Computed values

r²SCAN with spin–orbit coupling run on SrCaMgCl6 in P-31c finished: electronic band gap at the r2SCAN+SOC level = 6.24 eV
r²SCAN with spin–orbit coupling run on Cs3LiMg2Cl8 in P-3m1 finished: electronic band gap at the r2SCAN+SOC level = 6.00 eV
r²SCAN with spin–orbit coupling run on C22H16Cd2N6O8 in P-1 finished: electronic band gap at the r2SCAN+SOC level = 2.09 eV
r²SCAN with spin–orbit coupling run on Lu2SeS2 in Immm finished: electronic band gap at the r2SCAN+SOC level = 2.01 eV
r²SCAN with spin–orbit coupling run on Ga2I3 in P21/c finished: electronic band gap at the r2SCAN+SOC level = 2.48 eV
r²SCAN with spin–orbit coupling run on K4TiO4 in P-1 finished: electronic band gap at the r2SCAN+SOC level = 3.77 eV
r²SCAN with spin–orbit coupling run on C13H12ClNO in P21 finished: electronic band gap at the r2SCAN+SOC level = 2.16 eV
r²SCAN with spin–orbit coupling run on NbPOCl8 in Pnma finished: electronic band gap at the r2SCAN+SOC level = 2.73 eV